Calculated properties

Formula & Space group & Case & Theory & Remark & Result \\
\hline
a-In-Zn-O (cation ratio In:Zn = 1:2) & - & Zn atom (bonded to 4 O; 2.95 Å from the defect) at interstitial H (charge -1; as H on metal; nearest metals Zn at 1.8 Å, In at 2.0 Å, In at 2.1 Å, Zn at 2.9 Å and Zn at 2.9 Å) & LAK on r²SCAN geometries & such values missed their lab check; a learned potential made the glass; usually not the lowest form at this charge; includes a lasting rearrangement of the glass; the sign means little, as η is near 1 & quadrupole coupling C_Q of ⁶⁷Zn 25.9 MHz \\
PdSi & Pnma & rearranged defect that replaces one Si with C & r²SCAN & - & distance from the C defect atom to the nearest Pd site of the perfect lattice 1.10 Å \\
amorphous In-Ga-Zn-O (In:Ga:Zn = 2:3:1) & - & O atom (bonded to 2 Ga and 1 Zn; 3.16 Å from the defect) at interstitial H (charge +1; as a hydroxyl; nearest metals Zn at 2.5 Å, In at 2.7 Å, Zn at 2.7 Å, In at 2.8 Å and Ga at 3.1 Å) & r²SCAN & not checked against measurements; a learned potential made the glass; includes a lasting rearrangement of the glass; without the cell's charged background, about 0.2 eV higher per unit of positive charge; with the core hole its sign may differ & initial-state O 1s binding-energy shift (relative to its element's mean in the defect-free film) 0.02 eV; initial-state O 1s binding-energy shift (relative to the same atom without the defect) 0.01 eV \\
H-terminated diamond(111) with one H per top C atom & - & etch step (*C)3CH + F(g) → (*C)3C• + HF(g) (F• taking H), 0.88 nm² surface cell & rev-vdW-DF2//r²SCAN+rVV10 & r2SCAN+rVV10 missed its lab check on barriers; no saddle was found; semilocal DFT tends to lower or remove radicals' barriers & overall barrier (largest rise from any state to a later one, desorption included) 0.48 eV \\
reaction IrCp(CO)2* → Ir(CO)2* + (Cp)* on Ir(211) precovered with 7.7 O per nm² & - & surface cell area 1.82 nm² & optB88-vdW//rev-vdW-DF2 & the same calculation in rev-vdW-DF2 missed its lab check on clean surfaces' barriers; the barrier may be too high, as the path starts above the reactants' lowest state; no saddle was found on the path & energy of the proposed path's top relative to the gas-phase reactant -1.69 eV \\
B interstitial in a TiN(001)/amorphous HfO$_2$/TiN(001) stack & - & 1.3 Å from the outermost electrode layer at interface 1, areal density 8.6×10¹³ cm⁻² & LAK & one site in one model & number of Bader electrons that the electrode gains from the defect 0.70; Bader charge of the B atom 0.97 e \\
Ru(10-10) with a terrace F coverage of 4.4 nm⁻² & - & etch step *RuF2 + *F → RuF3(g) (the Ru is an adatom, and takes F from the terrace), 0.92 nm² surface cell & r²SCAN+rVV10 & its electronic state is in doubt; r2SCAN+rVV10's magnetism here may be an artefact & Ru-F distance at the transition state (a bond that the reaction forms) 2.84 Å; Ru-F distance at the transition state (a bond that the reaction breaks, shorter of two) 1.96 Å; Ru-F distance at the transition state (a bond that the reaction breaks, longer of two) 2.72 Å; lower bound on the transition state's imaginary frequency 97 cm-1 \\
a-Ga-Zn-O (cation ratio Ga:Zn = 5:1) & - & O atom (bonded to 3 Ga at 1.82 to 1.95 Å) (the higher in coupling of 2 such), defect-free, melt-quenched sample 3 & HSE06 on r²SCAN geometries & such values missed their lab check; a learned potential made the glass & quadrupole coupling C_Q of ¹⁷O 6.25 MHz \\
PtAl & P213 & free-standing 0.73 nm thick (100) film, 6 atomic layers, both faces Al/Pt-terminated and cut 0.92 Å above the next Al/Pt layer, with 4.2 O atoms/nm² adsorbed in an ordered layer on the top face, 300 K, current along the more conductive in-plane <100> axis & PBEsol on rescaled r²SCAN geometries & not checked against measurements & ballistic conductance per width 3.22 G₀/nm; ballistic conductance per cross-sectional area 0.341 ×10¹⁵ S/m²; ratio to the bulk's ballistic conductance per area 1.64; ratio to the bulk's conductivity (at the same constant relaxation time) 1.04; ratio to the clean film's ballistic conductance (along the same crystal direction) 0.699 \\
H interstitial in amorphous In-La-O (In:La = 5:1) & - & averaged across sites & HSE & a learned potential made the glass; probably too shallow; leaves out levels buried in the valence band, so may be too shallow & filled Kohn-Sham level of H relative to the conduction band minimum (charge -1) -1.99 eV \\
aqueous reaction with reactants NH$_2$OH and SiH$_4$ and products SiH$_3$(ONH$_2$) and H$_2$ & - & 1 molar in pure water, molecules treated as undissociated, explicit solvent omitted & DLPNO-CCSD(T)/CBS//B3LYP-D4 plus ωB97M-V/SMD solvation & checked against only a few measurements & Gibbs energy of reaction at 25 °C -46.7 kJ/mol \\
a-In-Zn-O (cation ratio In:Zn = 5:1) & - & Zn atom (bonded to 4 O; 2.39 Å from the defect) (the lower in shift of 2 such) at interstitial H (charge -1; as a hydroxyl; nearest metals Zn at 2.4 Å, Zn at 2.4 Å, Zn at 2.5 Å, In at 2.5 Å and In at 3.1 Å) & r²SCAN & not checked against measurements; a learned potential made the glass; metals trap two of the electrons, and in HSE06 such forms are almost never as stable as charge +1; includes a lasting rearrangement of the glass; without the cell's charged background, about 0.2 eV higher per unit of positive charge; with the core hole its sign may differ & initial-state Zn 1s binding-energy shift (relative to its element's mean in the defect-free film) -0.11 eV; initial-state Zn 1s binding-energy shift (relative to the same atom without the defect) -0.03 eV \\
parallel bilayer of ZnCl$_2$ in the CdI$_2$ structure on HfS$_2$, stacking AbC–BcA & - & stacking sequence read from the bottom up, capital letters denote anions, lattice-matched by strain & r²SCAN+rVV10 & not checked against measurements & valence band maximum relative to the vacuum above (at Γ) -6.588 eV; share of the valence band maximum on layer 1 from the bottom 100 %; share of the valence band maximum on layer 2 from the bottom 0.00 %; conduction band minimum relative to the vacuum above (at M) -5.118 eV; share of the conduction band minimum on layer 1 from the bottom 100 %; share of the conduction band minimum on layer 2 from the bottom 0.00 % \\
a-Ga-Zn-O (cation ratio Ga:Zn = 1:1) & - & O atom (bonded to 2 Ga and 2 Zn; to 1 Ga and 2 Zn without the defect; 2.93 Å from the defect) at an O vacancy (charge 0; the missing O was bonded to 3 Ga; nearest metals Ga at 1.6 Å, Ga at 1.7 Å, Ga at 2.4 Å, Zn at 3.0 Å and Zn at 3.4 Å) & r²SCAN & not checked against measurements; a learned potential made the glass; with the core hole its sign may differ & initial-state O 1s binding-energy shift (relative to its element's mean in the defect-free film) -0.33 eV; initial-state O 1s binding-energy shift (relative to the same atom without the defect) -0.02 eV \\
a-SnO$_2$ & - & reaction Sn-O + HBr → Sn-Br + H-O of one molecule with one Sn-O bond, at a typical 2.17 Å bond making Sn–O–Sn angles of 101° and 106°, target Sn bonded to 6 O, leaving O to 3 Sn & r²SCAN+rVV10 & a learned potential made the glass; other bonds change too; the molecule falls apart with no barrier & zero-point correction to the reaction energy (from the free gas and the empty glass) 0.18 eV \\
amorphous InGaZnO$_4$ & - & Ga atom (bonded to 4 O; 3.64 Å from the defect) at interstitial H (charge -1; as a hydroxyl; nearest metals Ga at 2.6 Å, Ga at 2.7 Å, In at 2.9 Å, Ga at 3.0 Å and Ga at 3.4 Å) & r²SCAN & not checked against measurements; a learned potential made the glass; metals trap two of the electrons, and in HSE06 such forms are almost never as stable as charge +1; includes a lasting rearrangement of the glass; without the cell's charged background, about 0.2 eV higher per unit of positive charge; with the core hole its sign may differ & initial-state Ga 1s binding-energy shift (relative to its element's mean in the defect-free film) -0.16 eV; initial-state Ga 1s binding-energy shift (relative to the same atom without the defect) 0.02 eV \\
zinc-blende CdTe & - & tin-for-cadmium substitution (Sn$_{\mathrm{Cd}}$) & HSE & - & distance from the Sn atom to its nearest neighbour, Te (charge +2) 2.79 Å; displacement of the Sn atom from the lattice site (charge +2) 0.01 Å; distance from the Sn atom to its nearest neighbour, Te (charge +1) 2.89 Å; displacement of the Sn atom from the lattice site (charge +1) 0.03 Å \\
gaseous Mo(NH3) & - & name: amminemolybdenum & ωB97M-V//ωB97X-D3(BJ) & not checked against measurements; a ground state's spin is unsure & adiabatic electron affinity (the anion is in loosely held pieces) 0.61 eV \\
the reaction MoF6* → MoF5* + F* on Si-terminated tetragonal MoSi2(112) precovered with 6.5 Cl per nm² & - & 1.24 nm² cell & r²SCAN+rVV10//rev-vdW-DF2 & the same calculation in rev-vdW-DF2 missed its lab check on clean surfaces' barriers; the surface itself rearranges; the layer rearranges into a higher form than its reference, and a lower one may exist; may include a further rebuilding of the surface & activation barrier from the adsorbed reactant 0.21 eV \\
monoclinic ZrO2 & P21/c & Si on Zr's site next to Y on Zr's site, charge -1, C1 symmetry, local vibrational mode: the highest of 3 & r²SCAN & - & share of the mode's kinetic energy (on the defect's Si) 0.39; share of the mode's kinetic energy (on an O 1.64 Å from the defect's Si, the higher in share of 2 such) 0.35; share of the mode's kinetic energy (on an O 1.64 Å from the defect's Si, the lower in share of 2 such) 0.15; share of the mode's kinetic energy (on an O 1.66 Å from the defect's Si) 0.04 \\
rock-salt PbSe & Fm-3m & Bi on Se's site & DD-RSH-CAM & spin-orbit coupling matters here, and is left out; may be too deep; this method missed its lab check & transition level above valence band (0/-1) 0.08 eV; transition level below conduction band (0/-1) 0.46 eV \\
zircon (ZrSiO$_4$) & - & nitrogen-for-oxygen substitution adjacent to an yttrium-for-zirconium substitution (N$_{\mathrm{O}}$–Y$_{\mathrm{Zr}}$), charge q = 0, electron spin 1, symmetry ≈ Cs & HSE & - & net spin on all the N atoms 1.70 electrons; net spin on all the O atoms 0.31 electrons; net spin on all the Si atoms 0.00 electrons; net spin on all the Y atoms 0.01 electrons; net spin on all the Zr atoms -0.02 electrons \\
4H-SiC & - & fluorine-for-carbon substitution adjacent to a germanium-for-silicon substitution (F$_{\mathrm{C}}$–Ge$_{\mathrm{Si}}$), 4H polytype, charge 0, spin 1/2, on the hexagonal site of Si and the quasi-cubic site of C, about C1 symmetry, nucleus: Si with 4 C at 1.86 to 1.89 Å, 3.33 Å from the atom with the most spin & r²SCAN on HSE06 geometries & the isotropic part lacks core polarization & isotropic ²⁹Si hyperfine coupling a -46.4 MHz; axial ²⁹Si hyperfine coupling b (A∥ = a + 2b) -3.58 MHz \\
rock-salt MgO & - & boron-for-magnesium substitution adjacent to a titanium-for-magnesium substitution (B$_{\mathrm{Mg}}$–Ti$_{\mathrm{Mg}}$), charge +2, spin 1/2, about C1 symmetry, nucleus: O with 5 Mg at 2.09 to 2.16 Å and 1 Ti at 2.10 Å, 2.1 Å from the atom with the most spin & PBEsol on HSE06 geometries & - & isotropic ¹⁷O hyperfine coupling a 1.83 MHz; axial ¹⁷O hyperfine coupling b (A∥ = a + 2b) -3.98 MHz; quadrupole coupling eQVzz/h of ¹⁷O 0.56 MHz; net spin on the atom (in its Voronoi cell) 0.031 electrons \\
one Pb atom on a free-standing 1H-WSe$_2$ monolayer with an Se tetravacancy, two adjacent sites vacant in both the top and bottom faces & - & - & rev-vdW-DF2 on r²SCAN+rVV10 geometries & not checked against measurements; leaving the opening costs more & barrier to pass through the sheet from where it lands 2.28 eV \\
HCHO adsorbed on Rh(111) precovered with 2.5 Me-amd per nm² & - & 1.57 nm² cell, Me-amd: N,N'-dimethylacetamidinate & optB88-vdW//rev-vdW-DF2 & the same calculation in rev-vdW-DF2 missed its lab check on clean surfaces; the clean surface's cell may differ in width & change in adsorption energy from the clean surface (positive if weaker) -0.11 eV \\
wurtzite GaN & - & manganese-for-gallium substitution adjacent to fluorine at an interstitial site (Mn$_{\mathrm{Ga}}$–F$_{\mathrm{i}}$), charge +1, spin 1, about Cs symmetry, nucleus: N with 1 Mn at 1.90 Å and 3 Ga at 1.97 to 2.10 Å, 1.9 Å from the atom with the most spin, mean of 2 alike & DD-PBE0 on HSE06 geometries & may be spin-contaminated & isotropic ¹⁴N hyperfine coupling a -2.57 MHz; axial ¹⁴N hyperfine coupling b (A∥ = a + 2b) -4.01 MHz; quadrupole coupling eQVzz/h of ¹⁴N 2.43 MHz; net spin on the atom (in its Voronoi cell) -0.153 electrons \\
ordered inverse spinel Zn$_2$SnO$_4$ & P4$_1$22 & sodium-for-zinc substitution (Na$_{\mathrm{Zn}}$), Wyckoff 4a site, 6-fold coordinated by O, mean neighbour distance 2.12 Å & HSE & a lower state may be missing; a charge may not be stable; the carriers may be the host's own; the host's gap may be too narrow; not checked against measurements & transition level above valence band (+1/0) 0.46 eV; transition level below conduction band (+1/0) 2.85 eV \\
monoclinic HfO$_2$ & P2$_1$/c & carbon-for-oxygen substitution adjacent to a lanthanum-for-hafnium substitution (C$_{\mathrm{O}}$–La$_{\mathrm{Hf}}$), q = -1, 4-coordinate O site, point group C1 & r²SCAN & - & bond length C-O (at the defect) 1.572 Å; net spin moment 0 μB \\
clean (10-10)-oriented AlN surface & - & Cl atom (in Cl3Si; bonded to Si; Cl-Si 2.07 Å; one of 2 alike) of the adsorbed product of the step Si2Cl6 → SiCl3* + SiCl3* (SiCl3 = trichlorosilyl), at a coverage of 1.08/nm² & r²SCAN ΔSCF on r²SCAN+rVV10 geometries & its lab check passed, but had no case like this; the product may have lower forms & core-level Cl 2p3/2 binding energy (from the vacuum level of the adsorbate-free surface, calibrated to one measured line) 204.27 eV \\
c-In$_2$O$_3$ & - & magnesium-for-indium substitution adjacent to an indium-site vacancy (Mg$_{\mathrm{In}}$–V$_{\mathrm{In}}$), 6-fold O-coordinated In site (mean distance 2.18 Å) and 6-fold O-coordinated In site (mean distance 2.19 Å), total magnetic moment 2 μB for q = 0 and 1 μB for q = -1 & r²SCAN & such barriers missed their lab check, and real ones can be far lower & classical capture barrier from the configuration-coordinate curves (electron capture at charge 0) 0.09 eV \\
gas-phase ion-pair formation e⁻ + Si(GeH3)(NMe2)3 → Si(GeH3)(NMe2)2⁻ + NMe2⁺ (rearranged) + e⁻ & - & - & r²SCAN-D4//ωB97X-D3(BJ) & not checked against measurements & thermochemical threshold energy at 0 K 8.37 eV \\